DFT results

Within r2SCAN with HSE06 band edges, the manganese interstitial in monoclinic HfO2 (remark: a lower state may be missing; less sure for a partly filled d or f shell; the host's gap may be too narrow) is found to have a double donor level (2+/+) above E_v of 3.93 eV, a double donor level (2+/+) below E_c of 1.75 eV, a double acceptor level (-/2-) above E_v of 5.35 eV and a double acceptor level (-/2-) below E_c of 0.34 eV.
Within rev-vdW-DF2, I adlayer on the Cu(111) surface (supercell area of 0.9 nm²) is found to have a work function Φ at 1.1 nm⁻² of 4.90 eV, an average net Bader charge on each adsorbate at 1.1 nm^-2 of -0.25 e, a work function Φ at 2.2 nm⁻² of 4.85 eV, an average net Bader charge on each adsorbate at 2.2 nm^-2 of -0.25 e, a work function Φ at 3.3 nm⁻² of 4.84 eV and an average net Bader charge on each adsorbate at 3.3 nm^-2 of -0.25 e.
Within DFT (r2SCAN), an O atom (bonded to 3 Ga; 3.81 Å from the defect) (the lower in coupling of 2 such) at interstitial H (charge +1; as a hydroxyl; nearest metals Ga at 2.3 Å, Ga at 2.4 Å, Ga at 2.5 Å, Ga at 2.7 Å and Ga at 3.1 Å) in non-crystalline Ga2O3 (remark: such values missed their lab check; a learned potential made the glass) is found to have a ¹⁷O C_Q of -3.70 MHz and an EFG tensor asymmetry of 0.71.
the homogeneous gas-phase silylation step WBr5 + Si2H6 → W(SiH3)Br4 + SiH3Br was studied in PBE0-D3(BJ)//ωB97X-D3(BJ) (remark: not checked against measurements; strong spin-orbit coupling is left out), where its enthalpy change of the reaction at 298 K equals -14.0 kJ/mol.
HfCl4 adsorbed on fluorinated anatase TiO2(001), with 4.7 terminal F per nm² (intact molecule, surface coverage 0.78 nm^-2) was studied in r2SCAN+rVV10 (remark: the real surface's reconstruction is left out), where its shortest adsorbate–surface Cl–Ti distance equals 2.41 Å, its shortest adsorbate–surface Hf–O distance equals 2.10 Å and its largest-magnitude change in Hf-Cl bond length on adsorption (signed) equals 0.324 Å.
Within r2SCAN with HSE06 band edges + a polaron self-interaction correction, zirconium-site boron in ordered Hf0.5Zr0.5O2 (space group No. 65) (remark: such peaks were too low in GaN; this method missed its lab check on levels) is found to have an emission maximum assuming radiative electron capture by a center of charge 0 of 2.77 eV.
The hydrogen interstitial adjacent to the hydrogen interstitial in w-AlN (charge -1, spin 1/2, about C3v symmetry, nucleus: N with 4 Al at 1.88 to 1.90 Å, 2.36 Å from the atom with the most spin, mean of 3 alike) was studied in r2SCAN on HSE06 geometries (remark: this charge is never the stable one), where its quadrupolar coupling constant C_Q for nitrogen-14 equals 0.12 MHz and its integrated spin magnetization in the atom's Voronoi volume equals 0.046 electrons.
A Zn atom (bonded to 5 O; 3.47 Å from the defect) at interstitial H (charge -1; as H on metal; nearest metals Zn at 1.8 Å, In at 1.9 Å, Zn at 2.5 Å, Ga at 2.8 Å and In at 3.1 Å) in a-InGaZnO4 at a low density of 5.53 g/cm³ was studied in LAK on r2SCAN geometries (remark: such values missed their lab check; a learned potential made the glass; usually not the lowest form at this charge), where its ⁶⁷Zn C_Q equals -14.9 MHz.
Within r2SCAN+rVV10, one Ti atom on a perfect, vacancy-free 1H-MoSe2 ML sheet (freestanding) (adsorption minimum, periodically repeated 81-atom sheet) is found to have a highest occupied level relative to vacuum on the atom side of -3.93 eV and a LUMO level, with the atom-side vacuum level as zero of -3.65 eV.
the gas-phase ligand exchange Rh(MeCp)(chd) + AlH3 → RhH(chd) + AlH2(MeCp) (chd: 1,3-cyclohexadiene) was studied in PBE0-D3(BJ)//ωB97X-D3(BJ) (remark: not checked against measurements; one step's saddle wasn't found in DFT), where its relative enthalpy ΔH of the singlet TS in step 1 of 2 at 298 K (separated reactants as zero) equals 1.2 kJ/mol.
Germanium-site manganese in zinc-blende Ge0.5Si0.5 was studied in DD-RSH-CAM (remark: a charge may not be stable; this method missed its lab check), where its lowest thermodynamically stable charge state equals -2 e.
gaseous Al(C2H5)2(hfac) (hfac: hexafluoroacetylacetonate) was studied in PBE0-D3(BJ), where its bond length between the central Al atom and the ligand C atom equals 1.953 Å, its bond length between the central Al atom and the ligand O atom equals 1.878 Å, its intrinsic atomic orbital charge of the central Al atom equals 1.21 e and its q(Al) from Bader analysis, central atom equals 2.40 e.
P-for-Si substitution at the (113) twin interface in TiSi2 with the C54 structure (substituting on the most open Si site, one solute atom per 0.72 nm², with a the shortest axis and c the longest) was studied in DFT (r2SCAN) (remark: not checked against measurements), where its segregation energy relative to a substitutional site in bulk TiSi2 (negative = favorable segregation) equals 0.05 eV.
Within DFT (r2SCAN), an oxygen vacancy near the a-Al2O3/β-Ga2O3(-201) interface (distance to interface 2 = 2.6 Å, in a-Al2O3, Al coordination number 3) (remark: one site in one model; includes a wider rearrangement of the stack; not converged with the cell's size; a lower structure may be missing; the same calculation in HSE06 missed its lab check) is found to have a defect effective U parameter centered on charge state +1 of -0.63 eV.
Within DFT-PBEsol, manganese substituted for nickel at the (101) twin boundary in MnP-structured NiSi (1 solute atom per 1.01 nm²) (remark: not checked against measurements; the fracture surfaces are metastable) is found to have a Rice-Wang change in cleavage work per impurity atom (negative when embrittling), impurity left in place on cleavage of -0.51 eV.
The reaction [C5H13O2Si]* + Ru(tmm)(CO)3 → [C5H13O2Si]Ru(tmm)(CO)2* + CO (Ru(tmm)(CO)3 = tricarbonyl(trimethylenemethane)ruthenium) at a full inhibitor layer of trimethoxy(propyl)silane (bound by Si(nPr)(OMe)3 + H* → SiC5H13O2* + CH4O; 2.0 per nm²), less one molecule per cell, on amorphous WO3 with an OH density of 4.1 nm⁻², as a model of native W oxide (in-plane cell area 1.46 nm², pressure of the gas 10 Pa) was studied in transition-state theory on rev-vdW-DF2//r2SCAN+rVV10 (remark: not checked against measurements; an unconfirmed saddle; one patch of a glass that a learned potential made; with estimated vibrations), where its log10 of the rate constant from the adsorbed state in s⁻¹ at 250 °C equals -6.1.